Calculated properties

[r²SCAN+rVV10] bare Cu(111), reaction [C4H9S]* + HfCpCl3 → Cl* + [C4H9S]Hf(C5H5)Cl2 (HfCpCl3 = trichloro(cyclopentadienyl)hafnium) at a full inhibitor layer of butanethiol (bound by BuSH → C4H9S* + ½ H2; 6.1 per nm²), 1.48 nm² cell (remark: not checked against measurements; a surface atom is drawn up, over an unknown barrier; an inhibitor lifts off the surface, over an unknown barrier; from a constrained structure, not a true saddle): transition-state energy (relative to the separated reactants) = 3.05 eV, activation barrier (from the adsorbed state) = 3.42 eV
[ωB97M-V//r²SCAN+rVV10] a-SiO2 with an OH site density of 4.1 sites/nm², reaction O-[C3H9Si]* + ZnEt2 → O-ZnEt* + [C3H9Si]Et (ZnEt2 = diethylzinc) at a full inhibitor layer of (dimethylamino)trimethylsilane (bound by SiMe3(NMe2) + H* → SiC3H9* + C2H7N; 2.8 per nm²), slab cell with a surface area of 1.45 nm² (remark: not checked against measurements; one patch of a glass that a learned potential made; the slab has a lower form): transition-state energy (relative to the separated reactants) = 1.38 eV, activation barrier (from the adsorbed state) = 2.01 eV, reaction energy (from the separated reactants to the adsorbed products) = -0.50 eV, reaction energy (from the separated reactants to the separated products) = 0.10 eV
[rev-vdW-DF2//r²SCAN+rVV10] clean (0001) facet of Ru, reaction Ru(tmm)(CO)3 → Ru(tmm)(CO)2* + CO* (Ru(tmm)(CO)3 = tricarbonyl(trimethylenemethane)ruthenium) at a full inhibitor layer of butylphosphonic acid (bound by BuPO3H2 → PC4H10O3* + ½ H2; 5.7 per nm²), slab cell with a surface area of 1.57 nm² (remark: not checked against measurements; a structure isn't fully relaxed; a surface atom is drawn up, over an unknown barrier; from a constrained structure, not a true saddle; other bonds change too; the reference layer relaxed to a lower form): transition-state energy (relative to the separated reactants) = 5.53 eV, activation barrier (from the adsorbed state) = 5.86 eV, shift of the transition-state energy by the inhibitor (inhibited less uninhibited surface, each at its best site) = 8.87 eV
[optB88-vdW//r²SCAN+rVV10] disordered RuO2 layer on Ru(0001), with 3.8 OH per nm² (a model of ruthenium's native oxide), reaction O-[C3H9Si]* + Ru(EtCp)2 → O-Ru(EtCp)* + [C3H9Si]EtCp (Ru(EtCp)2 = bis(ethylcyclopentadienyl)ruthenium) at a full inhibitor layer of (dimethylamino)trimethylsilane (bound by SiMe3(NMe2) + H* → SiC3H9* + C2H7N; 2.5 per nm²), 1.57 nm² cell (remark: not checked against measurements; from a constrained structure, not a true saddle; its electronic state is in doubt; one patch of a glass that a learned potential made): transition-state energy (relative to the separated reactants) = 3.45 eV, activation barrier (from the adsorbed state) = 4.39 eV
[rev-vdW-DF2 on r²SCAN+rVV10 geometries] porous organosilicate glass (SiCOH) with two methyl groups to three Si (modelled as Si27C18O45H54), reaction Si-CH3 + H2O → Si-OH + CH4 of one molecule with one Si-CH3 bond, at one 1.84 Å bond picked as typical, with the attacked Si bonded to 3 O and 1 C, and the leaving C to 3 H and 1 Si at angles of 110°, 111° and 111° to the bond (remark: barely checked against measurements; the glass is a bond-switching model; probably about 0.2 eV too low, to judge by coupled cluster on molecules): transition-state energy (relative to the free gas and the empty glass) = 1.80 eV, activation barrier (from the molecule's lowest state beside the bond) = 2.24 eV
[optB88-vdW//r²SCAN+rVV10] clean (110) facet of W, reaction MoO2Cl2 → MoOCl2* + O* at a full inhibitor layer of butylphosphonic acid (bound by BuPO3H2 → PC4H10O3* + ½ H2; 5.4 per nm²), slab cell with a surface area of 1.48 nm² (remark: not checked against measurements; a higher saddle may lie on the way; other bonds change too; the inhibitors move aside, over an unknown barrier; the top may be a constrained point on the way into the layer): transition-state energy (relative to the separated reactants) = 1.02 eV, shift of the transition-state energy by the inhibitor (inhibited less uninhibited surface, each at its best site) = 5.31 eV
[optB88-vdW//r²SCAN+rVV10] clean (111) facet of Pt, reaction MoCl5 → MoCl4* + Cl* at a full inhibitor layer of (dimethylamino)trimethylsilane (bound by SiMe3(NMe2) → SiC5H14N* + ½ H2; 1.8 per nm²), slab cell with a surface area of 1.67 nm² (remark: not checked against measurements; an unconfirmed saddle; its electronic state is in doubt; the inhibitors move aside, over an unknown barrier): transition-state energy (relative to the separated reactants) = -1.43 eV, activation barrier (from the adsorbed state) = 0.20 eV, shift of the transition-state energy by the inhibitor (inhibited less uninhibited surface, each at its best site) = 0.92 eV
[rev-vdW-DF2//r²SCAN+rVV10] amorphous Si3N4 surface with 4.3 NH2 nm⁻² and 4.3 NH nm⁻², reaction N-H* + Hf(NMe2)4 → N-Hf(NMe2)3* + HNMe2 (Hf(NMe2)4 = tetrakis(dimethylamido)hafnium) at a full inhibitor layer of benzotriazole (bound by benzotriazole + NH2* → C6H4N3* + NH3; 3.4 per nm²), slab cell with a surface area of 1.16 nm² (remark: not checked against measurements; from a constrained structure, not a true saddle; its edge-sharing tetrahedra may be unusually reactive; one patch of a glass that a learned potential made; the slab has a lower form): transition-state energy (relative to the separated reactants) = 3.70 eV, activation barrier (from the adsorbed state) = 4.32 eV, shift of the transition-state energy by the inhibitor (inhibited less uninhibited surface, each at its best site) = 4.34 eV
[r²SCAN+rVV10] clean (110) facet of Mo, reaction [C5H14NSi]* + HfCl4 → Cl* + [C5H14NSi]HfCl3* at a full inhibitor layer of (dimethylamino)trimethylsilane (bound by SiMe3(NMe2) → SiC5H14N* + ½ H2; 2.0 per nm²), slab cell with a surface area of 1.54 nm² (remark: not checked against measurements): transition-state energy (relative to the separated reactants) = 0.38 eV, activation barrier (from the adsorbed state) = 0.83 eV, reaction energy (from the separated reactants to the adsorbed products) = -0.02 eV
[HSE06-D3(BJ)//r²SCAN+rVV10] amorphous HfO2 with 6.7 OH per nm², reaction O-H* + Hf(NEtMe)4 → O-Hf(NEtMe)3* + HNEtMe (Hf(NEtMe)4 = tetrakis(ethylmethylamido)hafnium) at a full inhibitor layer of aniline (bound by aniline + OH* → C6H6N* + H2O; 4.2 per nm²), less one molecule per cell,, 1.19 nm² cell (remark: not checked against measurements; a surface atom is drawn up, over an unknown barrier; an unconfirmed saddle; one patch of a glass that a learned potential made): transition-state energy (relative to the separated reactants) = 0.29 eV, shift of the transition-state energy by the inhibitor (inhibited less uninhibited surface, each at its best site) = 2.48 eV
[optB88-vdW//r²SCAN+rVV10] Cu2O(100) surface bearing 5.6 bridging OH groups per nm², representing the native oxide of copper, reaction [C6H6N]* + HfCl4 → Cl* + [C6H6N]HfCl3 at a full inhibitor layer of aniline (bound by aniline + OH* → C6H6N* + H2O; 4.2 per nm²), slab cell with a surface area of 1.43 nm² (remark: not checked against measurements; from a constrained structure, not a true saddle): transition-state energy (relative to the separated reactants) = 1.07 eV, activation barrier (from the adsorbed state) = 1.61 eV
[rev-vdW-DF2//r²SCAN+rVV10] pristine TiN(100), reaction [C2H6N]* + Ru(dmbd)(CO)3 → [C2H6N]Ru(dmbd)(CO)2* + CO (Ru(dmbd)(CO)3 = tricarbonyl(2,3-dimethylbutadiene)ruthenium) at a full inhibitor layer of bis(dimethylamino)dimethylsilane (bound by SiMe2(NMe2)2 → SiC4H12N* + C2H6N*; 1.1 per nm²), slab cell with a surface area of 1.78 nm² (remark: not checked against measurements; from a constrained structure, not a true saddle; its electronic state is in doubt): transition-state energy (relative to the separated reactants) = 1.31 eV, activation barrier (from the adsorbed state) = 1.83 eV
[rev-vdW-DF2//r²SCAN+rVV10] a-Ta2O5 with an OH site density of 4.7 sites/nm², reaction O-H* + MoO2Br2 → O-MoO2Br* + HBr, slab cell with a surface area of 1.27 nm² (remark: r2SCAN+rVV10 missed its lab check on barriers; a lower path may exist; one patch of a glass that a learned potential made; the slab has a lower form): transition-state energy (relative to the separated reactants) = -0.77 eV
[HSE06-D3(BJ)//r²SCAN+rVV10] clean vicinal Si(001)-2×1 with rebonded SB steps, reaction AsH2C(CH3)3(g) → AsHC(CH3)3* + H* (dissociative adsorption) at two neighbouring rebonded atoms at a step's foot (bare Si and bare Si), lateral cell area of 4.73 nm² (remark: r2SCAN+rVV10 missed its lab check on barriers; the steps were kept buckled, though a level form with spins is lower in some methods): transition-state energy (relative to the separated reactants) = -1.63 eV
[rev-vdW-DF2 on r²SCAN+rVV10 geometries] amorphous silicon oxycarbide with 9% C and no H (modelled as Si42C10O64), reaction Si-C + H2 → Si-H + H-C of one molecule with one Si-C bond, at one 2.05 Å bond picked for a low transition state, with the attacked Si bonded to 2 O and 2 C, and the leaving C to 4 Si at angles of 100°, 101° and 113° to the bond (remark: barely checked against measurements; the glass is a bond-switching model; other bonds change too; probably about 0.2 eV too low, to judge by coupled cluster on molecules): transition-state energy (relative to the free gas and the empty glass) = 1.49 eV, activation barrier (from the molecule's lowest state beside the bond) = 1.62 eV
[rev-vdW-DF2 on r²SCAN+rVV10 geometries] hydrogenated amorphous silicon carbon nitride (SiCN:H) with 21 at.% H (model composition Si46N32C26H28), reaction Si-H + HF → Si-F + H2 of one molecule with one Si-H bond, at one 1.49 Å bond picked as typical, with the attacked Si bonded to H at 1.49, N at 1.87, C at 1.88 and C at 1.98 Å, and the leaving H to 1 Si (remark: barely checked against measurements; the glass is a bond-switching model; this glass's gap and easiest reactions may be those of defects; probably about 0.2 eV too low, to judge by coupled cluster on molecules): transition-state energy (relative to the free gas and the empty glass) = 1.06 eV, activation barrier (from the molecule's lowest state beside the bond) = 1.49 eV
[r²SCAN+rVV10] hydrogenated amorphous silicon carbonitride (SiCN:H) with 39% H (modelled as Si36N22C28H54), reaction Si-H + CH3OH → Si-OCH3 + H2 of one molecule with one Si-H bond, mean over 3 typical bonds (remark: barely checked against measurements; the glass is a bond-switching model; probably about 0.2 eV too low, to judge by coupled cluster on molecules): transition-state energy (relative to the free gas and the empty glass) = 1.36 eV, activation barrier (from the molecule's lowest state beside the bond) = 1.95 eV
[HSE06-D3(BJ)//r²SCAN+rVV10] amorphous MoO3 with 4.1 OH per nm² (a model of molybdenum's native oxide), reaction [C6H6N]* + MoO2Cl2 → Cl* + [C6H6N]MoO2Cl at a full inhibitor layer of aniline (bound by aniline + OH* → C6H6N* + H2O; 2.7 per nm²), 1.46 nm² cell (remark: not checked against measurements; an unconfirmed saddle; its electronic state is in doubt; one patch of a glass that a learned potential made): transition-state energy (relative to the separated reactants) = 0.34 eV, activation barrier (from the adsorbed state) = 1.20 eV
[RPBE//r²SCAN+rVV10] amorphous AlOF, ligand transfer F* + AlCl(CH3)2 → CH3* + AlFCl(CH3), which hands CH3 to a top Al atom (originally bonded to 4 F and 2 O), A = 1.39 nm² per surface cell (remark: r2SCAN+rVV10 missed its lab check on barriers; a higher saddle may lie on the way; a lower path may exist; one site of one small amorphous model; the barrier may be largely the molecule's release from another site; the starting site has a lower form): transition-state energy (relative to the separated reactants) = 1.97 eV, reverse barrier (from the adsorbed products) = 2.28 eV, overall barrier (largest rise from any state to a later one, desorption included) = 3.06 eV
[rev-vdW-DF2 on r²SCAN+rVV10 geometries] non-crystalline SiBCN with 8 atom % H (represented by Si28B24N54C8H10), reaction Si-N + H2 → Si-H + H-N of one molecule with one Si-N bond, a single bond of length 1.97 Å selected for low TS energy, target Si bound to 4 N, departing N bound to 1 B plus 3 Si at 82°, 106° and 126° from the bond (remark: barely checked against measurements; the glass is a bond-switching model; this glass's gap and easiest reactions may be those of defects; probably about 0.2 eV too low, to judge by coupled cluster on molecules): transition-state energy (relative to the free gas and the empty glass) = 0.96 eV, activation barrier (from the molecule's lowest state beside the bond) = 1.10 eV
[ωB97M-V//r²SCAN+rVV10] hydroxylated m-ZrO2(-111) with 4.5 bridging OH/nm², reaction [C5H13O2Si]* + HfCl4 → Cl* + [C5H13O2Si]HfCl3* at a full inhibitor layer of trimethoxy(propyl)silane (bound by Si(nPr)(OMe)3 + H* → SiC5H13O2* + CH4O; 2.3 per nm²), less one molecule per cell,, slab cell with a surface area of 1.33 nm² (remark: not checked against measurements): transition-state energy (relative to the separated reactants) = -0.24 eV, activation barrier (from the adsorbed state) = 3.28 eV
[rev-vdW-DF2//r²SCAN+rVV10] a-Al2O3 with an OH site density of 7.2 sites/nm², reaction [C5H5N]* + Mo(CO)6 → [C5H5N]Mo(CO)5* + CO at a full inhibitor layer of pyridine (bound by pyridine → pyridine*; 0.9 per nm²), slab cell with a surface area of 1.11 nm² (remark: not checked against measurements; from a constrained structure, not a true saddle; one patch of a glass that a learned potential made; the slab has a lower form): transition-state energy (relative to the separated reactants) = 1.58 eV, activation barrier (from the adsorbed state) = 2.28 eV
[r²SCAN+rVV10] w-CoO(0001) with a bridging OH density of 5.7 × 10¹⁴ cm⁻² (Co native oxide model), reaction O-H* + Hf(NMe2)4 → O-Hf(NMe2)3* + HNMe2 (Hf(NMe2)4 = tetrakis(dimethylamido)hafnium) at a full inhibitor layer of acetic acid (bound by AcOH + OH* → C2H3O2* + H2O; 5.7 per nm²), less one molecule per cell,, slab cell with a surface area of 1.40 nm² (remark: not checked against measurements): transition-state energy (relative to the separated reactants) = 0.46 eV, activation barrier (from the adsorbed state) = 1.30 eV, reaction energy (from the separated reactants to the adsorbed products) = -0.36 eV, reaction energy (from the separated reactants to the separated products) = -0.47 eV